Calculated properties

When Hg3ZnTe4 [I-42m] is calculated with HSE, the average volume per atom is 34 Å3/atom. We ran r2SCAN+U on the (110) surface of NiSb2O6 [P42/mnm] and found that its E_surf is 1.4 J/m^2. We ran r²SCAN on MgP2 (magnesium phosphide) [No. 98] and found that its average volume per atom is 22 Å3/atom. We ran HSE on Cu2HfTe3 (copper hafnium telluride) [No. 12] and found that its calculated band gap is 0.6 eV. We ran r2SCAN+U on ScV3O9 (scandium vanadium oxide) [No. 15] and found that its shear modulus is 24 GPa and its E is 57 GPa. We ran r2SCAN+rVV10 on the orthorhombic TeF6 (201) surface and found that its E_surf is 0.1 J/m^2. We ran r²SCAN on a (121) slab of PdSe (palladium selenide) [No. 84] and found that its E_surf is 0.7 J/m^2. We ran HSE on NaInS2 (sodium indium sulfide) [No. 166] and found that its calculated band gap is 2.8 eV. In the lab, NaInS2 (R-3m) shows a band gap of 2.3 eV.